First-principles data

## Na monomer on bare InAs(110)
r2SCAN+rVV10 results
remark: this method missed its lab check on barriers; a lower route may have been missed
hopping diffusion barrier E_hop along the lowest-barrier direction: 0.317 eV

## Zn/1T-PtS2 monolayer (single adatom)
rev-vdW-DF2 results
remark: the same calculation in r2SCAN+rVV10 missed its lab check on barriers
hopping diffusion barrier E_hop along the lowest-barrier direction: 0.039 eV

## single Fe adatom on a MoTe2 monolayer
HSE06//r2SCAN+rVV10 results
remark: the same calculation in r2SCAN+rVV10 missed its lab check on barriers; assumes that the spin changes freely along the path
hopping diffusion barrier E_hop along the lowest-barrier direction: 0.013 eV

## single Mo atom adsorbed on the Co(0001) surface at 1/4 ML I coverage
r2SCAN+rVV10 results
remark: not checked against measurements; the adatom is metastable, as it's lower once it enters or rearranges the surface; it may sink or react before it hops; it has partly or wholly broken a bond of the surface; functionals disagree on its spin; the added element's arrangement is assumed
hopping diffusion barrier E_hop along the lowest-barrier direction: 0.361 eV

## a single Al adatom on W(110) under 3% of biaxial tension
RPBE results
remark: not checked against measurements
hopping diffusion barrier E_hop along the lowest-barrier direction: 0.548 eV

## a single W adatom on Mo(110) under 1.5% of biaxial tension
PBEsol results
remark: not checked against measurements
hopping diffusion barrier E_hop along the lowest-barrier direction: 0.727 eV

## Sb monomer on bare InP(110)
PBEsol results
remark: the same calculation in r2SCAN+rVV10 missed its lab check on barriers
hopping diffusion barrier E_hop along the lowest-barrier direction: 0.233 eV
Ea for hopping along the second-fastest diffusion direction: 0.947 eV

## Si/Zr(0001) (single adatom)
RPBE results
remark: the same calculation in r2SCAN+rVV10 missed its lab check on barriers; the program warned about an electronic state; the slab's magnetism may be an artefact
hopping diffusion barrier E_hop along the lowest-barrier direction: 0.109 eV

## single Au adatom on bare CoSi2(111), ending in a Si-Co-Si trilayer
rev-vdW-DF2 results
remark: the same calculation in r2SCAN+rVV10 missed its lab check on barriers
hopping diffusion barrier E_hop along the lowest-barrier direction: 0.426 eV

## Cr/Hf(0001) (single adatom)
PBEsol results
remark: the same calculation in r2SCAN+rVV10 missed its lab check on barriers
hopping diffusion barrier E_hop along the lowest-barrier direction: 0.049 eV

## Si/Mg(0001) (single adatom)
r2SCAN+rVV10 results
remark: this method missed its lab check on barriers
hopping diffusion barrier E_hop along the lowest-barrier direction: 0.126 eV
exchange diffusion barrier with a surface atom: 0.311 eV

## isolated Ru adatom on Ta(110) with 25% Pb in the top layer
PBEsol results
remark: not checked against measurements; probably depends on the cell's size; the added element's arrangement is assumed
hopping diffusion barrier E_hop along the lowest-barrier direction: 1.666 eV

## Pb monomer on bare RuAl(110)
rev-vdW-DF2 results
remark: the same calculation in r2SCAN+rVV10 missed its lab check on barriers
hopping diffusion barrier E_hop along the lowest-barrier direction: 0.510 eV
Ea for hopping along the second-fastest diffusion direction: 0.521 eV

## Pd/1T-ZrS2 monolayer (single adatom)
r2SCAN+rVV10 results
remark: this method missed its lab check on barriers
hopping diffusion barrier E_hop along the lowest-barrier direction: 0.764 eV

## isolated Ag_ad on Pt(111) (biaxial tension, ε = 3%)
PBEsol results
remark: not checked against measurements
hopping diffusion barrier E_hop along the lowest-barrier direction: 0.154 eV

## Ag monomer on bare NiAl(110)
rev-vdW-DF2 results
remark: the same calculation in r2SCAN+rVV10 missed its lab check on barriers
hopping diffusion barrier E_hop along the lowest-barrier direction: 0.274 eV
Ea for hopping along the second-fastest diffusion direction: 0.276 eV

## isolated N adatom on siloxane-terminated α-quartz SiO2(0001)
HSE06//r2SCAN+rVV10 results
remark: the same calculation in r2SCAN+rVV10 missed its lab check on barriers; the adatom is metastable, as it's lower once it enters or rearranges the surface
hopping diffusion barrier E_hop along the lowest-barrier direction: 0.001 eV

## Pb monomer on bare GaN(10-10)
rev-vdW-DF2 results
remark: the same calculation in r2SCAN+rVV10 missed its lab check on barriers; assumes that the spin changes freely along the path
hopping diffusion barrier E_hop along the lowest-barrier direction: 0.340 eV
Ea for hopping along the second-fastest diffusion direction: 1.258 eV

## a single Mn adatom on Au(111)
PBEsol results
remark: the same calculation in r2SCAN+rVV10 missed its lab check on barriers
hopping diffusion barrier E_hop along the lowest-barrier direction: 0.079 eV
exchange diffusion barrier with a surface atom: 0.739 eV

## Y/Pd(100) (single adatom)
r2SCAN+rVV10 results
remark: this method missed its lab check on barriers; the slab's magnetism may be an artefact
hopping diffusion barrier E_hop along the lowest-barrier direction: 0.698 eV
exchange diffusion barrier with a surface atom: 0.915 eV

## a single Ni adatom on V(110)
PBEsol results
remark: the same calculation in r2SCAN+rVV10 missed its lab check on barriers
hopping diffusion barrier E_hop along the lowest-barrier direction: 0.332 eV

## a single Pb adatom on Rh(100)
r2SCAN+rVV10 results
remark: this method missed its lab check on barriers; the program warned about an electronic state
hopping diffusion barrier E_hop along the lowest-barrier direction: 0.550 eV

## single Co adatom on bare rutile TiO2(110)
HSE06//r2SCAN+rVV10 results
remark: the same calculation in r2SCAN+rVV10 missed its lab check on barriers; the adatom is metastable, as it's lower once it enters or rearranges the surface; the program warned about an electronic state; may depend on the cell and k-mesh; assumes that the spin changes freely along the path; depends on the slab's thickness
hopping diffusion barrier E_hop along the lowest-barrier direction: 0.589 eV
Ea for hopping along the second-fastest diffusion direction: 1.089 eV

## one Zr atom adsorbed on the Ta-terminated side of a clean θ-TaN(0001) slab
rev-vdW-DF2 results
remark: the same calculation in r2SCAN+rVV10 missed its lab check on barriers
hopping diffusion barrier E_hop along the lowest-barrier direction: 0.197 eV